Computed values

Calculations on hexafluorobutadiene adsorbed on bare β-Si3N4(0001) (coverage 0.67 per nm², intact) with r2SCAN+rVV10 (remark: the surface is metastable, as it has a lower form; at best metastable, as a reacted form is lower in r2SCAN+rVV10) yield a shortest bond from adsorbate C to surface Si of 1.96 Å, a shortest bond from adsorbate F to surface Si of 1.83 Å, a shortest bond from adsorbate C to surface N of 1.43 Å, a largest change in C-C bond length on adsorption of 0.270 Å and a largest change in C-F bond length on adsorption of 0.099 Å.
Calculations on the C adatom on Si-terminated tetragonal WSi2(112) at an initial Cl coverage of 4.8 nm⁻² (slab area 1.24 × 10⁻¹⁴ cm² per cell) with rev-vdW-DF2 yield a shortest bond from adsorbate C to surface Si of 1.82 Å and a shortest bond from adsorbate C to surface W of 2.03 Å.
With rev-vdW-DF2, we obtain for CHCHCCHCHCHC adsorbed on Ni/Si-terminated NiSi(010) (axes b < a < c) (remark: the surface itself rearranges) a shortest bond from adsorbate C to surface Si of 1.85 Å, a shortest bond from adsorbate C to surface Ni of 2.07 Å and a longest C-C bond length within the adsorbate of 1.45 Å.
Calculations on cyclo[C(C)CHCHCHCH] adsorbed on Si-terminated HfSi(210) (axes b < c < a) with rev-vdW-DF2 yield a shortest bond from adsorbate C to surface Si of 1.89 Å, a shortest bond from adsorbate C to surface Hf of 2.17 Å and a longest C-C bond length within the adsorbate of 1.46 Å.